Calculated properties

Ge(100)-(2×1):H,SH (one of each per dimer, SH at the same end of every dimer in a row), band of the rock of CH3 bonded to Si (mixed with the antisymmetric Si-C stretch of CH3 bonded to Si; the 3rd highest in wavenumber of 3 such; 3 modes per cell) at the reacting site after the step S-H* + SiMe3(NMe2) → S-SiMe3* + HNMe2, cell area 1.3 nm² / rev-vdW-DF2 (remark: not checked against measurements; the product may have lower forms) / IR intensity per cell with the field normal to the surface 0.6 km/mol
beta-silicon nitride (P63/m), complex of substitutional hafnium on the silicon site and substitutional carbon on the silicon site (Hf_{Si}–C_{Si}), total magnetization (μB): 1 for q = +1, 0 for q = 0, metastable minimum for q = +1 / HISS (remark: such values missed their lab check) / ΔE_rel at q = +1, initial geometry q = 0 0.96 eV / S (q = +1, from the q = 0 geometry) 25 / effective vibrational quantum ħΩ at charge +1 along the generalized coordinate Q between charge states +1 and 0 32 meV / ΔE_rel at q = 0, initial geometry q = +1 1.06 eV / S (q = 0, from the q = +1 geometry) 26 / effective vibrational quantum ħΩ at charge 0 along the generalized coordinate Q between charge states +1 and 0 35 meV
Si(100)-(2×1), with one H on each dimer atom, band of the skeletal bend at CH bonded to two C and Ru (mixed with the skeletal bend at Ru bonded to five C and two Si; bend of CH bonded to two C and Ru; the higher in wavenumber of 2 such; one mode per cell) at the reacting site after the step Si-H* + Ru(EtCp)(dmpd) → Si-Ru(EtCp)* + Hdmpd (dmpd = 2,4-dimethylpentadienyl), 1.2 nm² cell / r2SCAN+rVV10 (remark: the product may have lower forms) / harmonic frequency ω 831 cm^-1
MgF2 (110) surface, reaction Mg* + 2 F* + 2 THF(g) → Mg vacancy + MgF2(THF)2(g) at a top Mg atom (originally bonded to 5 F), 1.58 nm² surface cell / HSE06-D3(BJ)//r2SCAN+rVV10 (remark: not checked against measurements) / net reaction energy per atom removed 3.62 eV